First-principles data

| formula | symmetry | case | method | result | observed |
|---|---|---|---|---|---|
| Ta2Mn4O9 | P-3c1 | - | r²SCAN+U | rigidity modulus 56 GPa; Young's modulus of elasticity 150 GPa | - |
| Ga2Co2Ge (11-20) | P-3m1 | no spin | r²SCAN+rVV10 | work function Φ 4.88 eV | - |
| Zr6Sb2N (1 1 -2) | C2/m | - | r2SCAN | work function Φ 4.11 eV | - |
| Zr3AsTe3 | Cm | - | r²SCAN+rVV10 | rigidity modulus 41 GPa; Young's modulus of elasticity 104 GPa | - |
| CdMg3Te4 | P-4m2 | Cr dopant on a Mg site | the study of a defect in HSE06 (with r²SCAN+rVV10's lattice and size correction) | donor level below the CBM (HSE06) 2.43 eV; defect acceptor ionization energy E_A − E_V calculated with HSE06 1.80 eV; HSE06 trap depth of the deepest defect level, relative to the nearest band edge 0.97 eV | - |
| Co3Ir7 | C2/m | dilute Pd solute | r2SCAN | ΔH_sol(Pd) 0.22 eV; enthalpy of solution of Pd at saturation 0.26 eV; volume change per Pd solute atom 0.6 Å3 | - |
| Mg3CdS4 | R-3m | - | r²SCAN+rVV10 | mass density 3.59 g cm⁻³; signed distance to the hull of all other phases (positive above) 22 meV/atom; cohesive energy E_c 3.83 eV per atom | - |
| Ba4InI3 | P2/c | - | r²SCAN+rVV10 | enthalpy of formation -1.35 eV per atom | - |
| Sr3AlSb3 | Cmce | - | HSE06 | calculated bandgap 1.03 eV | band gap 0.7 eV |
| Ag3AsS4 | Pmn2_1 | - | HSE06 with spin-orbit coupling where it matters, at 300 K | valence-band DOS effective mass m_d* from HSE06 3.14 m_e | - |
| Sr6Si2O | P2_1/c | interstitial As | the study of a defect (r²SCAN, against HSE06's band edges) | mid-gap defect formation energy in the most favourable chemical-potential limit 0.64 eV; interstitial formation energy at mid-gap (elemental reference) -2.82 eV | - |
| InYTe2 | R-3m | - | r²SCANh | magnetic moment per atom 0.00 μB/atom | - |